Calculated properties

According to r2SCAN+rVV10, C15H17FN2O5 (space group P2_1) has a field gradient Vzz (F) of 27.2 ×10²¹ V/m² and a field gradient's asymmetry (F) of 0.16. At the r2SCAN+rVV10 level, Ag2ZnSnTe4 (space group I-4) shows a field gradient Vzz (Te) of 40.5 ×10²¹ V/m² and a field gradient's asymmetry (Te) of 0.35.